Calculated properties

Within r2SCAN+rVV10, a ZrSSe/GaSe van der Waals bilayer in AbbA CaB stacking, upper ZrSSe layer with S facing GaSe, Se facing vacuum and Zr in between (stacking notation starts at the bottom, capitals mark anions, common in-plane lattice imposed on the layers) (remark: not checked against measurements) is found to have a relative energy (AbbA BcA stacking taken as zero) of 13.27 meV per unit cell, a perpendicular distance between facing atomic planes of neighbouring layers of 3.220 angstrom, a potential step (top vacuum minus bottom vacuum) of -71.1 mV, a rigid-layer shear mode frequency of 11.8 1/cm, an interlayer breathing frequency ω_LB in the rigid-layer model of 28.0 1/cm and a transferred electron density Δn (bottom layer → top layer) of 0.05 ×10¹² cm⁻².